Simulation summary

Si–O bond cleavage in Si(OSiH3)2(OH)-OSiH3 (SiO2 cluster model) by HO2⁻ in aqueous solution with the anion's O–O bond left intact, 3 added explicit waters, c(etchant) = 1 mol/L, along the associative path by LC-ωPBE-D3(BJ)/SMD//B3LYP-D4 (remark: this method missed its lab check) => Gibbs free energy of the reactant complex relative to the separated reactants at 25 °C -16.5 kJ/mol, ΔG‡(TS1) vs. separated reactants (Si–O formation, 25 °C) 40.5 kJ/mol, ΔG(separated reactants → intermediate adduct) at 25 °C 8.3 kJ/mol, Gibbs energy at 25 °C of the second transition state, where the silicon–oxygen bond breaks, referenced to infinitely separated reactants 54.5 kJ/mol, free energy of the product complex with respect to the isolated reactants at 25 °C 14.1 kJ/mol
vanadium (V) (Im-3m, #229), N interstitial defect (N_i), 1 bar N2 atmosphere, in the absence of compound formation by r²SCAN (remark: this method missed its lab check on heats of solution; run without spin, though r2SCAN would give the crystal moments; beyond the dilute limit, so only a formal value) => log₁₀ solubility of N (N/host atomic ratio) at 100 °C 40.0, log₁₀ solubility of N (N/host atomic ratio) at 400 °C 20.3, log₁₀ solubility of N (N/host atomic ratio) at 800 °C 11.3
gaseous SiMe2I2, name: diiododimethylsilane by ωB97M-V//ωB97X-D3(BJ) => I 5p contribution to the hole orbital after ionisation without geometry relaxation 99 %, r.m.s. radius of the orbital that loses an electron on vertical ionisation 2.5 Å
aqueous conversion of [Zn(C3H2O4)(OH)(H2O)3]⁻ (distorted trigonal bipyramidal, singlet, ligand bound by 1 carboxyl O) to [Zn(C3H2O4)(OH)(H2O)]⁻ (tetrahedral, singlet, ligand bound by 2 carboxyl O), balanced by liquid water; ligand, in any protonation state: malonate by ωB97M-V/SMD//B3LYP-D4 with no outer waters (remark: not checked against measurements) => change in standard Gibbs free energy at 25 °C -29.6 kJ/mol
rutile TiO2, (111)-oriented film, in-plane lattice parameters fixed to those of SnO2, space group Cc (No. 9) by DFT-LDA (remark: not checked against measurements) => strain energy referenced to the fully relaxed, stress-free cell 165.8 meV per formula unit, in-plane stress (σxx + σyy)/2 (tensile positive) 13.6 GPa, in-plane epitaxial strain applied through basal lattice constant a (positive for tension) 3.80 %, strain applied to the film plane via the c lattice parameter (tension positive) 9.34 %
amorphous In-Zn oxide (In:Zn = 1:2), O atom (bonded to 2 In and 2 Zn; 3.10 Å from the defect) at interstitial H (charge -1; as a hydroxyl; nearest metals Zn at 2.4 Å, Zn at 2.5 Å, In at 2.6 Å, In at 2.6 Å and In at 2.8 Å) by LAK on r2SCAN geometries (remark: such values missed their lab check; a learned potential made the glass; it may ionize in a larger cell; metals trap two of the electrons, and in HSE06 such forms are almost never as stable as charge +1; includes a lasting rearrangement of the glass) => NQCC C_Q for ¹⁷O 2.90 MHz
cleavage of the BH2–CO bond in gas-phase BH2(CO) by B2GP-PLYP-D3(BJ)//ωB97X-D3(BJ) (remark: not checked against measurements) => bond dissociation energy at 0 K 2.21 eV
adsorbate-free Co(0001), Si atom (bonded to 2 N and 2 C) of intact adsorbed SiMe2(NMe2)2, adsorbed at an areal density of 1.19/nm² by RPBE ΔSCF on r2SCAN+rVV10 geometries (remark: its lab check passed, but had no case like this; the hole is probably overscreened in this small cell) => binding energy Eb of the silicon 2p3/2 level with respect to the Fermi energy after calibration to one experimental line 101.79 eV